First-principles data

crystal  space group  case  functional  remark  result
5-atom Cu cluster on the Ru(0001) surface  -  unreacted with the surface  RPBE  the same calculation in r2SCAN+rVV10 missed its lab check  energy of the heaped or upright form less the flat-lying form 0.79 eV
the reaction C2H2* → 2 CH* on Ir(111) precovered with 15.5 Zn per nm²  -  1.03 nm² cell  optB88-vdW//rev-vdW-DF2  the same calculation in rev-vdW-DF2 missed its lab check on clean surfaces' barriers; the saddle has no imaginary mode on a rigid slab; the clean surface's value is doubtful  ΔE$_{TS}$ relative to the clean surface (gas-phase reference for both) 3.69 eV
the gas-phase ion-pair formation e⁻ + GeF4 → GeF3⁺ + F⁻ + e⁻  -  -  CCSD(T)//ωB97X-D3(BJ)  not checked against measurements  reaction threshold energy from thermochemistry at 0 K 12.11 eV
a free-standing (101) film of 5 cation layers cut from tetragonal (P42/nmc) Hf0.5Zr0.5O2  -  indexed on a 3.6 × 3.6 × 5.2 Å cell, Hf and Zr in alternate planes, with 1 × (O replaced by 2 Cl) on each face per 45 Å² cell  r2SCAN on r2SCAN+rVV10 geometries  not checked against measurements  surface energy per unit area (mean of both faces, relative to the crystal and free HCl and H2O at 0 K) 0.54 J/m^2; formation energy relative to bulk monoclinic P21/c and gas-phase HCl and H$_2$O at 0 K 265.9 meV per cation; relative energy of the parent bulk polymorph, referenced to bulk monoclinic P21/c 114.1 meV per cation; energy of the exchange reaction between the bare film and HCl, evolving H$_2$O, per O replaced by 2 Cl (negative if exothermic) -2.072 eV; magnitude of the vacuum-level offset between the two faces 0.01 eV
gas-phase dissociative ionization e⁻ + Te(OMe)2 → Te(OMe)⁺ + OCH3 + 2 e⁻  -  -  r2SCAN-D4//ωB97X-D3(BJ)  not checked against measurements  reaction threshold energy from thermochemistry at 0 K 10.41 eV
the gas-phase ion-pair formation e⁻ + RuOBr3 → RuOBr2⁺ + Br⁻ + e⁻  -  -  ωB97M-V//ωB97X-D3(BJ)  not checked against measurements  reaction threshold energy from thermochemistry at 0 K 8.05 eV
Mo$_3$Al  Pm-3n  (100) slab, outer planes as cut: AlMo2/Mo/AlMo2/Mo at depths of 0.0/1.2/2.5/3.7 Å  rev-vdW-DF2  not checked against measurements  surface energy per unit area (at mid-range chemical potentials) 2.85 J/m^2; surface energy per unit area (Al-poor limit) 2.88 J/m^2; surface energy per unit area (Al-rich limit) 2.82 J/m^2
CHC* → CH* + C* step on silicon-terminated C54-TiSi$_2$(111)  -  -  harmonic transition-state theory on RPBE//rev-vdW-DF2  the surface itself rearranges  log₁₀ of the forward rate constant k$_f$ (s⁻¹) at 200 °C 4.6; log₁₀ of the forward rate constant k$_f$ (s⁻¹) at 300 °C 6.1; log₁₀ of the forward rate constant k$_f$ (s⁻¹) at 400 °C 7.1; log10 of the reverse rate constant in s⁻¹ at 300 °C, per site at unit coverages 3.6
β-Si$_3$N$_4$  P6$_3$/m  Bi replacing Si (BiSi), net spin 0 μB at charge +1 and 1 μB at charge 0  DD-r2SCAN  one charge is never the lowest (negative U)  (1+/0) charge transition level above the VBM 2.67 eV; (1+/0) charge transition level below the CBM 4.28 eV
monoclinic HfO$_2$  P2$_1$/c  defect pair of an O vacancy and Al replacing Hf (VO–AlHf), charge +2, spin 1/2, on the O site with 3 Hf at a mean 2.08 Å, about C1 symmetry, nucleus: Al with 5 O at 1.85 to 1.91 Å, part of the defect, 1.86 Å from the atom with the most spin  r2SCAN on HSE06 geometries  the isotropic part lacks core polarization  ²⁷Al Fermi contact coupling A$_{iso}$ -27.1 MHz; axial hyperfine coupling constant b of ²⁷Al with A∥ = a + 2b 1.01 MHz
a-In-Zn-O (cation ratio In:Zn = 2:1)  -  O atom (neighbours In at 2.08 Å (which has 3 O), In at 2.12 Å (5 O), In at 2.29 Å (6 O); 2.53 Å from the defect) at an O vacancy (charge +1; the missing O was bonded to 4 In; nearest metals In at 1.7 Å, In at 2.4 Å, In at 2.5 Å, In at 2.8 Å and Zn at 3.6 Å)  LAK on r2SCAN geometries  a learned potential made the glass; it may ionize in a larger cell; this form is never the stable one in HSE06  integrated s spin density within the atom's PAW sphere 0.004 electrons; p-orbital spin population in the atom's PAW sphere 0.063 electrons
perovskite (BaTiO$_3$)_8 containing 4 substitutional Hf at Ti positions  -  one quasi-random cell, stress-free, space group Cc, pseudocubic axes a ≤ b ≤ c  DFT (PBEsol)  the same calculation in r2SCAN+rVV10 missed its lab check; the cell is polar, so this may be a frozen ferroelectric's response  soft TO mode frequency for E ∥ a 99 cm-1; polar soft-mode frequency ω$_{SM}$ along b 144 cm-1; frequency of the soft mode polarized along c 144 cm-1; soft-mode dielectric strength normalised to the sum over all polar phonons (E ∥ a) 0.22; Δε$_{soft}$/ε$_{ion}$ along b 0.21; c-axis soft-mode contribution normalized to the c-axis ionic dielectric constant 0.21